{"compound": "amorphous Ga-Zn oxide (Ga:Zn = 2:1)", "system": "O atom (of a hydroxyl; neighbours Ga at 1.99 Å (which has 5 O), Ga at 2.01 Å (5 O); H at 0.966 Å; 0.97 Å from the defect) at interstitial H (charge -1; as a hydroxyl; nearest metals Ga at 2.5 Å, Ga at 2.5 Å, Ga at 2.6 Å, Ga at 3.0 Å and Ga at 3.1 Å)", "method": "HSE06 on r2SCAN geometries", "remark": "such values missed their lab check; a learned potential made the glass; metals trap two of the electrons; includes a lasting rearrangement of the glass", "¹⁷O quadrupolar coupling constant C_Q [MHz]": -7.12, "EFG asymmetry parameter η": 0.39}
{"compound": "In-Ga-Zn oxide (amorphous, 3:2:1 metal atomic ratio)", "system": "O atom (bonded to 3 In; to 4 In without the defect; 3.19 Å from the defect) at interstitial H (charge -1; as H on metal; nearest metals In at 1.8 Å, In at 1.9 Å, Zn at 3.0 Å, In at 3.2 Å and Ga at 3.2 Å)", "method": "DFT-r2SCAN", "remark": "such values missed their lab check; a learned potential made the glass; usually not the lowest form at this charge; includes a lasting rearrangement of the glass", "¹⁷O quadrupolar coupling constant C_Q [MHz]": 4.02, "EFG asymmetry parameter η": 0.30}
{"compound": "In-Ga-Zn oxide (amorphous, 1:3:6 metal atomic ratio)", "system": "O atom (bonded to 1 In, 1 Ga and 2 Zn at 1.94 to 2.20 Å), defect-free quenched configuration #8", "method": "HSE06 on r2SCAN geometries", "remark": "such values missed their lab check; a learned potential made the glass", "¹⁷O quadrupolar coupling constant C_Q [MHz]": 1.92}
{"compound": "amorphous InGaO_x (In/Ga = 1/2)", "system": "O atom (bonded to 2 In and 1 Ga; 3.46 Å from the defect) at interstitial H (charge -1; as a hydroxyl; nearest metals Ga at 2.4 Å, Ga at 2.6 Å, In at 2.6 Å, Ga at 2.7 Å and In at 3.0 Å)", "method": "HSE06 on r2SCAN geometries", "remark": "such values missed their lab check; a learned potential made the glass; metals trap two of the electrons, and in HSE06 such forms are almost never as stable as charge +1", "¹⁷O quadrupolar coupling constant C_Q [MHz]": 4.80}
{"compound": "amorphous In-Zn oxide (In:Zn = 5:1)", "system": "O atom (bonded to 3 In at 2.03 to 2.21 Å), defect-free, quenched sample 4", "method": "DFT-r2SCAN", "remark": "such values missed their lab check; a learned potential made the glass", "¹⁷O quadrupolar coupling constant C_Q [MHz]": 3.41, "EFG asymmetry parameter η": 0.69}
{"compound": "amorphous InGaO_x (In/Ga = 1/1)", "system": "O atom (bonded to 2 In and 2 Ga; 3.55 Å from the defect) at interstitial H (charge +1; as a hydroxyl; nearest metals In at 2.7 Å, In at 2.7 Å, In at 2.8 Å, Ga at 3.0 Å and Ga at 3.4 Å)", "method": "DFT-r2SCAN", "remark": "such values missed their lab check; a learned potential made the glass", "¹⁷O quadrupolar coupling constant C_Q [MHz]": 3.36, "EFG asymmetry parameter η": 0.20}
{"compound": "amorphous Ga-Zn oxide (Ga:Zn = 1:2)", "system": "O atom (bonded to 1 Ga and 3 Zn; 3.58 Å from the defect) at an O vacancy (charge +2; the missing O was bonded to 4 Zn; nearest metals Zn at 2.2 Å, Zn at 2.6 Å, Zn at 2.8 Å, Ga at 3.1 Å and Zn at 3.3 Å)", "method": "DFT-r2SCAN", "remark": "such values missed their lab check; a learned potential made the glass; includes a lasting rearrangement of the glass", "¹⁷O quadrupolar coupling constant C_Q [MHz]": 2.13, "EFG asymmetry parameter η": 0.53}
{"compound": "amorphous In-Ga-Zn oxide (In:Ga:Zn = 4:1:1)", "system": "O atom (bonded to 4 In; 2.97 Å from the defect) at an O vacancy (charge +2; the missing O was bonded to 4 In; nearest metals In at 2.2 Å, In at 2.4 Å, In at 2.5 Å, In at 2.7 Å and In at 3.6 Å)", "method": "HSE06 on r2SCAN geometries", "remark": "such values missed their lab check; a learned potential made the glass", "¹⁷O quadrupolar coupling constant C_Q [MHz]": -4.21}
{"compound": "In-Ga-Zn oxide (amorphous, 2:3:1 metal atomic ratio)", "system": "O atom (bonded to 2 Ga; 2.79 Å from the defect) at an O vacancy holding one H (charge -1; as H on metal; the missing O was bonded to 2 In, 1 Ga and 1 Zn; nearest metals In at 2.1 Å, Zn at 2.1 Å, Ga at 2.3 Å, In at 2.9 Å and Ga at 3.4 Å)", "method": "LAK on r2SCAN geometries", "remark": "such values missed their lab check; a learned potential made the glass; it may ionize in a larger cell; metals trap two of the electrons, and in HSE06 such forms are almost never as stable as charge +1", "¹⁷O quadrupolar coupling constant C_Q [MHz]": -4.53}
{"compound": "amorphous In-Ga-Zn oxide (In:Ga:Zn = 1:4:1)", "system": "O atom (bonded to 2 Ga and 2 Zn; 3.16 Å from the defect) at an O vacancy holding one H (charge -1; as H on metal; the missing O was bonded to 2 Ga and 1 Zn; nearest metals Zn at 1.6 Å, Ga at 1.7 Å, Ga at 1.9 Å, Ga at 3.2 Å and Ga at 3.2 Å)", "method": "DFT-r2SCAN", "remark": "such values missed their lab check; a learned potential made the glass; metals trap two of the electrons, and in HSE06 such forms are almost never as stable as charge +1", "¹⁷O quadrupolar coupling constant C_Q [MHz]": -2.94, "EFG asymmetry parameter η": 0.51}
{"compound": "amorphous InZnO_x (In/Zn = 1/1)", "system": "O atom (bonded to 2 In and 2 Zn at 1.94 to 2.30 Å), defect-free quenched configuration #6", "method": "HSE06 on r2SCAN geometries", "remark": "such values missed their lab check; a learned potential made the glass", "¹⁷O quadrupolar coupling constant C_Q [MHz]": 1.72}
{"compound": "amorphous InGaO_x (In/Ga = 3/1)", "system": "O atom (bonded to 4 In; 2.87 Å from the defect) at interstitial H (charge -1; as H on metal; nearest metals In at 1.7 Å, In at 2.1 Å, In at 2.9 Å, Ga at 3.0 Å and In at 3.6 Å)", "method": "HSE06 on r2SCAN geometries", "remark": "such values missed their lab check; a learned potential made the glass; usually not the lowest form at this charge; includes a lasting rearrangement of the glass; the sign means little, as η is near 1", "¹⁷O quadrupolar coupling constant C_Q [MHz]": -1.75}
{"compound": "In-Ga-Zn oxide (amorphous, 3:1:1 metal atomic ratio)", "system": "O atom (bonded to 2 In and 1 Ga; to 3 In and 1 Ga without the defect; 3.05 Å from the defect) at an O vacancy holding one H (charge +1; as H on metal; the missing O was bonded to 1 In and 2 Ga; nearest metals Ga at 1.9 Å, Ga at 2.2 Å, In at 2.8 Å, In at 3.4 Å and In at 3.5 Å)", "method": "DFT-r2SCAN", "remark": "such values missed their lab check; a learned potential made the glass", "¹⁷O quadrupolar coupling constant C_Q [MHz]": 3.75, "EFG asymmetry parameter η": 0.53}
{"compound": "amorphous In-Ga-Zn oxide (In:Ga:Zn = 1:3:2)", "system": "O atom (bonded to 1 In and 2 Zn; 2.51 Å from the defect) at an O vacancy holding one H (charge -1; as H on metal; the missing O was bonded to 2 In, 1 Ga and 1 Zn; nearest metals Ga at 2.1 Å, In at 2.2 Å, Zn at 2.2 Å, In at 2.4 Å and Zn at 3.2 Å)", "method": "LAK on r2SCAN geometries", "remark": "such values missed their lab check; a learned potential made the glass; it may ionize in a larger cell; metals trap two of the electrons, and in HSE06 such forms are almost never as stable as charge +1", "¹⁷O quadrupolar coupling constant C_Q [MHz]": 3.83}
{"compound": "amorphous InGaO_x (In/Ga = 2/1)", "system": "O atom (bonded to 4 In; to 4 In and 1 Ga without the defect; 2.89 Å from the defect) at an O vacancy (charge 0; the missing O was bonded to 1 In and 2 Ga; nearest metals Ga at 1.7 Å, Ga at 2.0 Å, In at 2.4 Å, In at 2.9 Å and Ga at 3.7 Å)", "method": "LAK on r2SCAN geometries", "remark": "such values missed their lab check; a learned potential made the glass; it may ionize in a larger cell", "¹⁷O quadrupolar coupling constant C_Q [MHz]": -1.84}
{"compound": "amorphous In-Ga-Zn oxide (In:Ga:Zn = 2:1:3)", "system": "O atom (bonded to 4 In at 2.15 to 2.28 Å), defect-free, quenched sample 3", "method": "HSE06 on r2SCAN geometries", "remark": "such values missed their lab check; a learned potential made the glass", "¹⁷O quadrupolar coupling constant C_Q [MHz]": 1.00}
{"compound": "In-Ga-Zn oxide (amorphous, 2:1:2 metal atomic ratio)", "system": "O atom (bonded to 2 In and 1 Zn; to 3 In and 1 Zn without the defect; 2.66 Å from the defect) at an O vacancy (charge +2; the missing O was bonded to 1 In, 1 Ga and 2 Zn; nearest metals Ga at 2.1 Å, Zn at 2.4 Å, In at 2.6 Å, Zn at 2.8 Å and In at 3.1 Å)", "method": "HSE06 on r2SCAN geometries", "remark": "such values missed their lab check; a learned potential made the glass; includes a lasting rearrangement of the glass", "¹⁷O quadrupolar coupling constant C_Q [MHz]": 4.39}
{"compound": "amorphous GaZnO_x (Ga/Zn = 5/1)", "system": "O atom (bonded to 3 Ga at 1.87 to 1.98 Å), defect-free quenched configuration #7", "method": "HSE06 on r2SCAN geometries", "remark": "such values missed their lab check; a learned potential made the glass", "¹⁷O quadrupolar coupling constant C_Q [MHz]": 4.50}
{"compound": "amorphous In-Ga-Zn oxide (In:Ga:Zn = 1:1:2)", "system": "O atom (bonded to 2 In and 1 Zn; 2.79 Å from the defect) at an O vacancy (charge +2; the missing O was bonded to 1 In and 2 Ga; nearest metals Ga at 1.8 Å, In at 2.4 Å, Ga at 2.7 Å, Ga at 3.2 Å and In at 3.6 Å)", "method": "DFT-r2SCAN", "remark": "such values missed their lab check; a learned potential made the glass", "¹⁷O quadrupolar coupling constant C_Q [MHz]": 4.40, "EFG asymmetry parameter η": 0.85}
{"compound": "amorphous InZnO_x (In/Zn = 1/3)", "system": "O atom (bonded to 2 In and 2 Zn; 3.30 Å from the defect) at an O vacancy (charge +2; the missing O was bonded to 1 In and 3 Zn; nearest metals Zn at 2.1 Å, Zn at 2.1 Å, In at 2.5 Å, Zn at 2.8 Å and In at 3.3 Å)", "method": "DFT-r2SCAN", "remark": "such values missed their lab check; a learned potential made the glass", "¹⁷O quadrupolar coupling constant C_Q [MHz]": -2.41, "EFG asymmetry parameter η": 0.28}
{"compound": "amorphous InGaO_x (In/Ga = 1/5)", "system": "O atom (bonded to 3 Ga at 1.83 to 2.00 Å), defect-free quenched configuration #6", "method": "DFT-r2SCAN", "remark": "such values missed their lab check; a learned potential made the glass", "¹⁷O quadrupolar coupling constant C_Q [MHz]": 5.97, "EFG asymmetry parameter η": 0.47}
{"compound": "amorphous In-Ga-Zn oxide (In:Ga:Zn = 1:1:4)", "system": "O atom (bonded to 2 In and 2 Zn at 1.96 to 2.19 Å), defect-free, quenched sample 5", "method": "DFT-r2SCAN", "remark": "such values missed their lab check; a learned potential made the glass", "¹⁷O quadrupolar coupling constant C_Q [MHz]": -1.78, "EFG asymmetry parameter η": 0.28}
{"compound": "amorphous In2O3", "system": "O atom (bonded to 4 In; 2.88 Å from the defect) at an O vacancy (charge 0; the missing O was bonded to 4 In; nearest metals In at 1.7 Å, In at 2.2 Å, In at 2.3 Å, In at 2.6 Å and In at 3.8 Å)", "method": "LAK on r2SCAN geometries", "remark": "such values missed their lab check; a learned potential made the glass; it may ionize in a larger cell; includes a lasting rearrangement of the glass", "¹⁷O quadrupolar coupling constant C_Q [MHz]": 1.90}
{"compound": "amorphous InZnO_x (In/Zn = 2/1)", "system": "O atom (bonded to 2 In and 1 Zn at 1.94 to 2.08 Å), defect-free quenched configuration #6", "method": "DFT-r2SCAN", "remark": "such values missed their lab check; a learned potential made the glass", "¹⁷O quadrupolar coupling constant C_Q [MHz]": 4.89, "EFG asymmetry parameter η": 0.58}
{"compound": "Ga2O3 in the amorphous state", "system": "O atom (bonded to 3 Ga; 2.79 Å from the defect) at an O vacancy (charge 0; the missing O was bonded to 4 Ga; nearest metals Ga at 1.2 Å, Ga at 1.7 Å, Ga at 2.2 Å, Ga at 2.5 Å and Ga at 3.5 Å)", "method": "DFT-r2SCAN", "remark": "such values missed their lab check; a learned potential made the glass", "¹⁷O quadrupolar coupling constant C_Q [MHz]": 5.73, "EFG asymmetry parameter η": 0.41}
{"compound": "In-Ga-Zn oxide (amorphous, 5:1:3 metal atomic ratio)", "system": "O atom (bonded to 2 In and 2 Zn at 1.97 to 2.27 Å), defect-free quenched configuration #6", "method": "DFT-r2SCAN", "remark": "such values missed their lab check; a learned potential made the glass", "¹⁷O quadrupolar coupling constant C_Q [MHz]": 2.36, "EFG asymmetry parameter η": 0.43}
{"compound": "amorphous InGaZnO4 of low density (4.75 g/cm³)", "system": "O atom (bonded to 2 In and 1 Ga; 3.83 Å from the defect) at an O vacancy holding one H (charge -1; as H on metal; the missing O was bonded to 3 In; nearest metals In at 1.7 Å, In at 1.7 Å, In at 2.2 Å, Zn at 3.1 Å and Zn at 3.3 Å)", "method": "HSE06 on r2SCAN geometries", "remark": "such values missed their lab check; a learned potential made the glass; it may ionize in a larger cell; metals trap two of the electrons, and in HSE06 such forms are almost never as stable as charge +1", "¹⁷O quadrupolar coupling constant C_Q [MHz]": -4.08}
{"compound": "In-Ga-Zn oxide (amorphous, 10:1:1 metal atomic ratio)", "system": "O atom (bonded to 4 In; 2.81 Å from the defect) at an O vacancy (charge 0; the missing O was bonded to 4 In; nearest metals In at 1.4 Å, In at 2.1 Å, In at 2.2 Å, In at 2.5 Å and In at 3.8 Å)", "method": "DFT-r2SCAN", "remark": "such values missed their lab check; a learned potential made the glass; it may ionize in a larger cell", "¹⁷O quadrupolar coupling constant C_Q [MHz]": 1.91, "EFG asymmetry parameter η": 0.78}
{"compound": "amorphous In-Ga-Zn oxide (In:Ga:Zn = 5:1:6)", "system": "O atom (bonded to 1 In, 1 Ga and 1 Zn at 1.79 to 2.05 Å), defect-free, quenched sample 6", "method": "HSE06 on r2SCAN geometries", "remark": "such values missed their lab check; a learned potential made the glass", "¹⁷O quadrupolar coupling constant C_Q [MHz]": 5.28}
{"compound": "amorphous In-Ga-Zn oxide (In:Ga:Zn = 3:1:2)", "system": "O atom (bonded to 2 In and 2 Zn; 4.00 Å from the defect) at two interstitial H from a split H2 (charge 0; as one H on metal and a hydroxyl; the metals nearest to either H are Zn at 1.6 Å, Zn at 1.9 Å, Ga at 2.3 Å, Zn at 2.5 Å and In at 2.7 Å)", "method": "HSE06 on r2SCAN geometries", "remark": "such values missed their lab check; a learned potential made the glass; includes a lasting rearrangement of the glass", "¹⁷O quadrupolar coupling constant C_Q [MHz]": 2.22}